a-InGaZnO$_4$ at a low density of 5.53 g/cm³, O atom (bonded to 1 In, 1 Ga and 1 Zn; 3.97 Å from the defect) at an O vacancy (charge 0; the missing O was bonded to 3 In and 1 Ga; nearest metals In at 2.2 Å, Ga at 2.2 Å, In at 2.4 Å, In at 2.8 Å and In at 3.0 Å) by r2SCAN meta-GGA (remark: not checked against measurements; a learned potential made the glass; with the core hole its sign may differ) => initial-state O 1s binding-energy shift (relative to its element's mean in the defect-free film) 0.26 eV, initial-state O 1s binding-energy shift (relative to the same atom without the defect) 0.64 eV